Task: estimate the LAK on r²SCAN geometries result for an In atom (neighbours O at 2.00, 2.07, 2.08, 2.21 and 2.22 Å; nearest metal Ga at 2.96 Å; 4.88 Å from the defect) at an O vacancy (charge +1; the missing O was bonded to 2 In and 1 Ga; nearest metals Ga at 1.9 Å, In at 2.0 Å, In at 2.5 Å, Ga at 3.3 Å and In at 3.7 Å) in amorphous InGaZnO4 of low density (4.75 g/cm³) (remark: a learned potential made the glass; this form is never the stable one in HSE06).
Answer: s contribution to the local spin moment in the PAW sphere 0.001 electrons, atomic p spin population (PAW sphere) 0.002 electrons and d contribution to the atomic spin moment inside the PAW sphere 0.001 electrons